a free-standing (100) film of 7 cation layers cut from cubic (fluorite, Fm-3m) CeO2, bare by r2SCAN+rVV10 (remark: not checked against measurements) → mean cation–anion bond length in cation layer 1 (numbered from the surface, average of the two faces) 2.246 angstrom, mean cation–anion bond length in cation layer 2 (numbered from the surface, average of the two faces) 2.337 angstrom, mean cation–anion bond length in cation layer 3 (numbered from the surface, average of the two faces) 2.347 angstrom, mean cation–anion bond length in cation layer 4 (numbered from the surface, average of the two faces) 2.348 angstrom
amorphous In-Ga-Zn oxide (In:Ga:Zn = 3:2:1), O atom (bonded to 3 In and 1 Zn; 3.08 Å from the defect) at interstitial H (charge +1; as a hydroxyl; nearest metals Ga at 2.4 Å, In at 2.6 Å, Zn at 2.6 Å, Ga at 2.8 Å and In at 3.1 Å) by r²SCAN (remark: such values missed their lab check; a learned potential made the glass) → C_Q(¹⁷O) 3.78 MHz, EFG asymmetry parameter η 0.29
amorphous In-Ga-Zn oxide (In:Ga:Zn = 2:2:1), O atom (bonded to 2 In and 2 Zn at 1.97 to 2.19 Å), defect-free, quenched sample 5 by r²SCAN (remark: such values missed their lab check; a learned potential made the glass) → C_Q(¹⁷O) -3.02 MHz, EFG asymmetry parameter η 0.71
monoclinic ZrO₂ [P2₁/c], C–Cl complex (C_O–Cl_O), charge state +3, 3-fold coordinated O site, C1 symmetry by RPBE at r2SCAN's lattice → length of the shortest C–O bond at the defect center 1.448 angstrom
O atom at the [1-100]-axis symmetric tilt grain boundary on the (11-24) plane of hcp Ru, area per solute atom of 0.65 nm² by RPBE (remark: only its sign in r2SCAN was checked against measurements) → Rice-Wang embrittlement energy per solute atom, signed negative for embrittlers and positive for cohesion enhancers, solute not redistributed after cleavage -2.33 eV
the gas-phase dissociative ionization e⁻ + CHF2OCH3 → CHF2OCH2⁺ + H + 2 e⁻, parent molecule: difluoromethyl methyl ether by B2GP-PLYP-D3(BJ)//ωB97X-D3(BJ) (remark: this method's mean absolute error is over its lab check's limit) → thermodynamic energy threshold E_thr at 0 K 11.90 eV
amorphous gallium-zinc oxide (1:2 Ga:Zn), O atom (bonded to 2 Ga and 1 Zn; to 2 Ga and 2 Zn without the defect; 3.69 Å from the defect) at an O vacancy holding one H (charge +1; as H on metal; the missing O was bonded to 2 Ga and 1 Zn; nearest metals Ga at 1.8 Å, Zn at 1.9 Å, Zn at 2.5 Å, Ga at 3.2 Å and Zn at 3.6 Å) by LAK on r2SCAN geometries (remark: such values missed their lab check; a learned potential made the glass; includes a lasting rearrangement of the glass) → C_Q(¹⁷O) 2.93 MHz
Pt(CH₃)₂* fragmentation step giving Pt(CH₃)* + CH₃* on an Pt(111) slab by RPBE//rev-vdW-DF2 (remark: no saddle, as the path falls straight to the products) → maximum energy along the proposed reaction path, relative to the adsorbed reactant 0.61 eV
bare TiN(100), reaction Mo(C6H6)2 → C12H11Mo* + H* (by C-H scission, on the surface's metal atoms) at a full inhibitor layer of acetic acid (bound by AcOH → C2H3O2* + ½ H2; 5.6 per nm²), 1.78 nm² cell by r2SCAN+rVV10 (remark: not checked against measurements; a structure isn't fully relaxed; from a constrained structure, not a true saddle) → ΔE‡ relative to the separated reactants 3.97 eV, ΔE‡ shift of the TS level by the inhibitor (inhibited − uninhibited, best site on each) 3.65 eV
gaseous α-terpinene, name: 1-isopropyl-4-methyl-1,3-cyclohexadiene by ωB97M-V//ωB97X-D3(BJ) → ionization energy without geometry relaxation 7.53 eV, adiabatic IP 7.26 eV
single gas-phase pair of neutral Se and Kr atoms, lowest state found, referenced to the free atoms by scalar-relativistic r2SCAN (remark: not checked against measurements) → interaction energy at a separation of 2.2 Å 1.537 eV, interaction energy at a separation of 2.4 Å 1.158 eV, interaction energy at a separation of 2.6 Å 0.670 eV, interaction energy at a separation of 2.8 Å 0.312 eV, interaction energy at a separation of 3 Å 0.131 eV, interaction energy at a separation of 3.25 Å 0.031 eV
Si₃N₄, recoiling N atom, beta-Si₃N₄ lattice, 182 atoms, 0 K, site with 3 Si nearest neighbours and on no triad axis, [-0.17 0.03 0.14 1] knock-on at 56° to an outgoing bond vector, extrapolating to pass 1.4 Å from a Si site after 1.0 Å, single run at recoil energy 20.6 eV by r2SCAN molecular dynamics → distance between the recoiling atom and its original site 2.67 fs into the recoil 0.44 angstrom, distance between the recoiling atom and its original site 4.02 fs into the recoil 0.65 angstrom, distance between the recoiling atom and its original site 5.41 fs into the recoil 0.86 angstrom, distance between the recoiling atom and its original site 7.64 fs into the recoil 1.16 angstrom, distance between the recoiling atom and its original site 11.77 fs into the recoil 1.66 angstrom, distance between the recoiling atom and its original site 17.56 fs into the recoil 2.26 angstrom
LaCl₃(10-10) facet, reaction La* + NH3(g) → La(NH3)* at a top La atom (originally bonded to 8 Cl), surface unit cell of 1.96 nm² by r2SCAN+rVV10 (remark: not checked against measurements) → ΔE_uptake of the ligand -1.23 eV
bare (0001)-oriented cobalt surface, surface Co atom (bonded to 9 Co, and to C of the adsorbate; level with the adsorbate-free surface's top heavy atom; one of 2 alike) beside reacted EtI (split into C2H5 (on Co) and I (on Co)), at a coverage of 1.19/nm² by PBEsol ΔSCF on r2SCAN+rVV10 geometries (remark: its lab check passed, but had no case like this; other products may be lower; about the mean of a spin-split line) → Co 2p3/2 relative binding energy (substrate line set to zero) -0.13 eV
monoclinic ZrO₂, space group P21/c, doped with thulium (18.8% of cation sites) and containing 4.69% compensating oxygen vacancies, zero stress, one Zr₂₆Tm₆O₆₁ special quasirandom structure (SQS) by GGA-PBEsol (remark: not checked against measurements; the monoclinic phase is strongly distorted) → average high-frequency dielectric constant ε_∞ 5.03
α-quartz SiO₂ [P3₂21], P at an interstitial site, ground-state configuration along the migration path by r²SCAN (remark: a rival form or path lies close; not checked against measurements) → lowest eigenvalue of the elastic dipole tensor in charge state -1, with the Fermi level at the VBM (positive for lattice expansion) 2.9 eV, middle of the three eigenvalues of the elastic dipole P, charge state q = -1, Fermi level pinned at the VBM, P > 0 for expansion 11.2 eV, most positive principal value of the elastic dipole tensor for charge state -1, Fermi level pinned at the VBM (positive for an expansive defect) 15.4 eV
CH₃I* on Mo(321) by detailed balance with unit sticking on rev-vdW-DF2 (remark: this method missed its lab check on binding energies) → log₁₀ of the desorption rate coefficient in s⁻¹ at 200 °C 1.8, log₁₀ of the desorption rate coefficient in s⁻¹ at 300 °C 4.0, log₁₀ of the desorption rate coefficient in s⁻¹ at 400 °C 5.6
4H-SiC [P6₃mc], vacancy–H complex (Va_Si–Hᵢ), 4H, quasi-cubic Si site, q = -2, S = 1/2, approx. C1 symmetry by r2SCAN on HSE06 geometries → total spin population on the C atoms 0.94 electrons, total spin population on the H atoms 0.02 electrons, total spin population on the Si atoms 0.04 electrons
amorphous InGaZnO4, O atom (bonded to 3 In at 2.07 to 2.17 Å), defect-free, quenched sample 8 by r2SCAN with semicore states (remark: such values missed their lab check; a learned potential made the glass) → C_Q(¹⁷O) 3.07 MHz
Si-I, C–N complex (Cᵢ–Nᵢ), charge -1, atom: Si with 1 N at 1.74 Å, 1 C at 1.80 Å and 3 Si at 2.31 to 2.45 Å, 1.7 Å from the defect by PBEsol ΔSCF on r2SCAN geometries (remark: such values missed their lab check; one k-point can split like atoms by about 0.3 eV; the frozen core may make Si's shifts 10 to 20% too large) → Si 2p binding energy shift with respect to the pristine bulk -0.16 eV
antipolar ZrO₂ (orthorhombic, Pbca, No. 61) with site occupancies of 3.12% Sc (cation) and 1.56% F (anion), zero stress, one Zr₃₁ScO₆₃F special quasirandom structure (SQS) by r2SCAN+rVV10 (remark: not checked against measurements) → energy relative to the polar orthorhombic Pca2_1 phase -12.9 meV per formula unit
bare (110)-oriented tungsten surface, I atom (bonded to Hf, and to W of the surface; one of 2 alike) of intact adsorbed HfI4, at a coverage of 0.88/nm² by r2SCAN on r2SCAN+rVV10 geometries (remark: partly dissociated, with a bond stretched by over 18%) → ground-state q_Bader(I) -0.53 e, I Bader charge (core-hole state, incl. hole charge) -0.07 e, adsorbate Bader electron gain in the core-hole state (overstates charge transfer) 0.74
the reaction SiBr2I2* → SiBrI2* + Br* on Si-terminated TiSi(210) (axes b < c < a) by harmonic transition-state theory on optB88-vdW//rev-vdW-DF2 (remark: the same calculation in rev-vdW-DF2 missed its lab check on barriers; an earlier saddle may be higher; it probably has a faster way to split; the saddle is mainly another motion than the bond's breaking) → log10 of the reverse rate constant in s⁻¹ at 300 °C, per site at unit coverages 3.2, log10 of the reactive sticking probability at 300 °C 0.0
amorphous oxide with a metal composition of In:Ga:Zn = 4:2:3, Zn atom (bonded to 4 O; 3.99 Å from the defect) at interstitial H (charge +1; as a hydroxyl; nearest metals Zn at 2.2 Å, Zn at 2.6 Å, In at 2.6 Å, In at 2.7 Å and In at 2.8 Å) by HSE06 on r2SCAN geometries (remark: such values missed their lab check; a learned potential made the glass) → ⁶⁷Zn NQCC (C_Q) -18.6 MHz
surface reaction Al(CH₃)₂(ads) + RuCl₂(CO)₃(ads) → Al(CH₃)₂Cl(ads) + RuCl(CO)₃(ads) on Al-terminated RuAl(100) by RPBE//rev-vdW-DF2 (remark: close to its periodic image, so may depend on the cell's size; no saddle, as the path falls straight to the products) → top of the proposed energy profile, referenced to the individually adsorbed reactants 0.10 eV
decomposition of surface-bound SiH₂I to SiHI* and H* on Ru/Si-terminated CsCl-type RuSi (110) by RPBE//rev-vdW-DF2 → energy barrier for the surface reaction from the adsorbed initial state 0.82 eV
Sr-Ge co-doped wurtzite GaN with 25% Sr and 25% Ge on the cation sites, zero stress, one Ga₂₄Sr₁₂Ge₁₂N₄₈ special quasirandom structure (SQS) by HSE (remark: not checked against measurements) → unit-cell dimension a 3.394 angstrom, unit-cell edge c 5.358 angstrom
AuCu3-type ScIn3 [Pm-3m] by r2SCAN + Boltzmann transport with electron-phonon scattering (remark: this method missed its lab check on Hall coefficients for a constant mean free path) → ordinary Hall coefficient for ω_cτ ≪ 1 at 295 K (R_H < 0 for electrons) -3.79 ×10⁻¹⁰ m³/C, Hall mobility limited by electron-phonon scattering at T = 295 K 25 cm²/Vs
aqueous-phase Si–N bond rupture by the HF₂⁻ ion at a corner SiH-NH linkage (silicon nitride modelled as a Si₄(NH)₆ cage with H on its other corners), 3 additional explicit water molecules, 1 M etchant, associative mechanism by r2SCAN-D4/SMD//B3LYP-D4 (remark: this method missed its lab check; ωB97M-V's Si-N barriers are far below those from measured etch rates) → ΔG‡(25 °C, largest rise from reactants or any earlier minimum) 29.0 kJ mol⁻¹, log10 k (Eyring, per bond, k in s⁻¹, 25 °C, 1 M etchant) 7.7
amorphous Al₂O₃ film surface with an areal OH density of 7.2/nm², reaction [C5H7O2]* + HfCl4 → Cl* + [C5H7O2]HfCl3* at a full inhibitor layer of acetylacetone (enol) (bound by Hacac + OH* → C5H7O2* + H2O; 3.6 per nm²), 1.11 nm² surface unit cell by HSE06-D3(BJ)//r2SCAN+rVV10 (remark: not checked against measurements; an unconfirmed saddle; one patch of a glass that a learned potential made; the slab has a lower form) → ΔE‡ relative to the separated reactants -0.31 eV, E_a from the adsorbed state 1.38 eV
substrate-free Hf₀.₅Zr₀.₅O₂ film 2 cation layers thick, cut parallel to the (010) plane of the antipolar Pbca crystal, bare slab with cations ordered in alternating Hf and Zr planes, Miller indices for a 10.0 × 5.2 × 5.1 Å cell by r2SCAN+rVV10 (remark: not checked against measurements; the film left that phase as it relaxed, and what it became depends on the search) → layer-averaged cation Bader charge (cation layer 1, numbered from the side with the higher vacuum level) 2.57 e, layer-averaged cation Bader charge (cation layer 2, numbered from the side with the higher vacuum level) 2.57 e
gas-phase oxidative addition Mo(CH2CHCH2)Cp(CO) + SiH2Cl2 → MoH(CH2CHCH2)(SiHCl2)Cp(CO) by r2SCAN-D4//ωB97X-D3(BJ) (remark: the same calculation in ωB97M-V missed its lab check on transition metals' reaction enthalpies) → 298 K reaction enthalpy -154.5 kJ mol⁻¹